Simulation summary

Task: estimate the r2SCAN meta-GGA result for Se-substituted BP (F-43m, P-site dopant fraction 6.25%, dopant concentration 2.7×10²¹ cm⁻³) (ordered doping, neutral -43m-symmetry centers, lattice parameters constrained to those of the undoped r2SCAN crystal) (remark: not checked against measurements).
Answer: mean nearest-neighbor distance of Se 2.083 Å, displacement of Se from the lattice site 0.00 Å and mean nearest-neighbor distance of the replaced atom in the undoped host 1.964 Å